With r2SCAN meta-GGA, we obtain for Mg4HgS5 (space group I-4) a density of 3.27 g/cm³, an energy above competing phases of 32 meV/atom and a cohesive energy of 3.56 eV/atom. With r²SCAN+rVV10, we obtain for LiCaBr3 (space group P21/m) a density of 3.29 g/cm³, an energy above competing phases of 15 meV/atom and a cohesive energy of 3.71 eV/atom. With r²SCAN+rVV10, we obtain for Cd7 Hg8 Nb1 S8 Te8 (space group P1, #1) a density of 6.54 g/cm³, an energy above competing phases of 177 meV/atom, a cohesive energy of 2.42 eV/atom and a states at Fermi level of 0.12 per eV per atom. With r2SCAN meta-GGA, we obtain for Ge1 In2 Se1 (space group I-42d, #122) a density of 5.34 g/cm³, an energy above competing phases of 0 meV/atom and a cohesive energy of 3.14 eV/atom. Calculations on Cl3 Te1 Zn2 (space group P21/c, #14) with r²SCAN+D4 yield a density of 3.83 g/cm³ and an energy above competing phases of 15 meV/atom. Calculations on B2 Cr2 Si1 (space group Cmmm, #65) with r2SCAN meta-GGA yield a density of 5.84 g/cm³, an energy above competing phases of 30 meV/atom, a cohesive energy of 5.13 eV/atom and a states at Fermi level of 0.29 per eV per atom. With r2SCAN meta-GGA, we obtain for S2 Sc1 Tl1 (space group P63/mmc, #194) a density of 5.61 g/cm³, an energy above competing phases of -21 meV/atom and a cohesive energy of 4.59 eV/atom. Calculations on In1 Mg16 O24 Sr7 (space group Fmm2, #42) with PBE0 yield a density of 4.26 g/cm³ and an energy above competing phases of 117 meV/atom. Calculations on Cl32 Ge1 Li24 Mn3 (space group I4/mmm, #139) with r²SCAN+U yield a density of 2.33 g/cm³ and an energy above competing phases of 11 meV/atom. Calculations on B4 Ta1 Th1 (space group Cmmm, #65) (no spin) with r²SCAN+rVV10 yield a density of 10.82 g/cm³, a cohesive energy of 7.33 eV/atom and a states at Fermi level of 0.211 per eV per atom. With DFT-LDA, we obtain for Ag5 Al1 Mg2 (space group P4/mmm, #123) a density of 7.89 g/cm³, an energy above competing phases of 2 meV/atom and a states at Fermi level of 0.27 per eV per atom. Calculations on MnN (space group F-43m) with r2SCAN meta-GGA yield a density of 5.22 g/cm³, an energy above competing phases of 149 meV/atom, a cohesive energy of 4.45 eV/atom and a states at Fermi level of 0.69 per eV per atom. Calculations on RbPbI3 (space group Pnma) with r²SCAN+rVV10 yield a density of 5.25 g/cm³, an energy above competing phases of -20 meV/atom and a cohesive energy of 2.79 eV/atom. With r2SCAN meta-GGA, we obtain for Ca2 Ir3 O8 (space group C2/m, #12) a density of 7.71 g/cm³, an energy above competing phases of 55 meV/atom and a cohesive energy of 5.34 eV/atom. Calculations on N2 Zn1 Zr1 (space group I41/amd, #141) with r2SCAN meta-GGA yield a density of 6.60 g/cm³, an energy above competing phases of 77 meV/atom and a cohesive energy of 5.22 eV/atom. With r2SCAN meta-GGA, we obtain for Ti5V (space group Amm2) a density of 4.72 g/cm³, an energy above competing phases of 47 meV/atom, a cohesive energy of 4.64 eV/atom and a states at Fermi level of 0.95 per eV per atom.